* TaSiC2 (space group R3m), (11-20) surface, 6.4 Å film: GGA-PBEsol surface energy γ 2.06 J m-2
* HfNb$_2$C$_3$(100) slab (space group C2/m), thickness t = 14.4 Å: PET-OMAD-S (machine-learned potential) surface energy γ 3.39 J m-2
* AlTaO$_4$(100) slab (space group I$\bar{4}$m2), thickness t = 5.7 Å: LDA surface energy γ 1.39 J m-2
* NbSiC$_2$(10$\bar{1}$0) slab (space group P6$_3$mc), thickness t = 8.3 Å: GGA-PBEsol surface energy γ 1.72 J m-2
* zinc-blende InSb (space group F-43m), (110) surface, 13.8 Å film: WC (remark: doubtful: it includes the strain energy of another functional's geometry) surface energy γ 0.46 J m-2
* NaCl(001) slab, thickness t = 11.2 Å: SCAN (remark: doubtful: it includes the strain energy of another functional's geometry) surface energy γ 0.21 J m-2 [experimental value: surface energy 0.3 J/m² ((001) face, extrapolated to 0 K, cleavage or contact angle)]
* WGe$_2$(001) slab (space group I4/mmm), thickness t = 16.6 Å: rVV10 (remark: doubtful: it includes the strain energy of another functional's geometry) surface energy γ 1.50 J m-2
* ReFe$_3$(10$\bar{1}$1) slab (space group P6$_3$/mmc), thickness t = 8.8 Å: LDA (remark: doubtful: it includes the strain energy of another functional's geometry) surface energy γ 4.37 J m-2
* alpha-PbO2-type GeO$_2$(001) slab, thickness t = 9.7 Å: GGA-PBEsol (remark: doubtful: it includes the strain energy of another functional's geometry) surface energy γ 1.40 J m-2
* δ-WN(11$\bar{2}$0) slab (space group P$\bar{6}$m2), thickness t = 5.7 Å: GGA-PBEsol surface energy γ 2.05 J m-2
* PdSn4 (space group Ccce), (001) surface, 9.8 Å film: PET-OMat-S (machine-learned potential) surface energy γ 0.56 J m-2
* MgZn$_4$S$_5$(11$\bar{2}$0) slab (space group R3m), thickness t = 7.8 Å: r²SCAN+rVV10 (remark: doubtful: it includes the strain energy of another functional's geometry) surface energy γ 0.65 J m-2